| Compound | Space group | Case | Theory | Remark | Mean atomic volume [Å^3/atom] |
|---|---|---|---|---|---|
| GeMgS4Tl2 | I-42m | - | LDA | - | 23 |
| InO | I4/mmm | at 2 GPa | GGA-PBEsol | - | 18 |
| CoRuW6 | Pm-3 | - | optB86b-vdW | - | 15 |
| MoPt3 | I4/mmm | - | GGA-PBEsol | - | 15 |
| B3 beryllium telluride | - | +1.5% biaxial strain in the (111) plane | GGA-PBEsol | - | 23 |
| Ca3N4SeSr5 | Cm | - | r²SCAN+D3(BJ)-ATM | - | 25 |
| BaSrAg4 | Immm | - | HSE | - | 29 |
| Ga2NbNi2Ta | P-4m2 | - | HSE | - | 15 |
| AgAuCaGeSi | C222_1 | - | HSE | - | 20 |
| CdSe2TeZn2 | Cmc2_1 | - | r²SCAN-L | - | 27 |
| BaSrMgTeO6 | Cm | - | r²SCAN | doubtful | 13 |
| Br2Cl3IK2S | Fmm2 | - | LDA | - | 27 |
| CdCuInS3 | Cm | - | SOGGA | - | 22 |
| Cu2Zr3 | I4/mmm | - | mBEEF | - | 18 |
| AgTe2Y | P2_12_12_1 | - | MACE-MPA-0+D3(BJ) (machine-learned potential) | - | 28 |
| Co5NiPt3 | P31m | - | PET-OMat-S (machine-learned potential) | - | 13 |
| GaGe5 | P-6m2 | - | r²SCAN+SOC | - | 19 |
| BPSi2 | I-42d | - | MS-PBEl | - | 15 |
| CoGe2HfSi2 | R3m | - | GGA-PBEsol | - | 16 |
| Fe2Nb3Pd | P4/mmm | - | MACE-MPA-0 (machine-learned potential) | - | 15 |
| CuMgScTe3 | P2_1/m | - | GGA-PBEsol | - | 25 |
| Cd2Hg2Se3Te | Pm | - | AM05 | - | 31 |
| CdGa3Mg2Sc6 | Cmmm | - | r²SCAN | - | 20 |
| GaLa2Si2 | Immm | - | r²SCAN | - | 24 |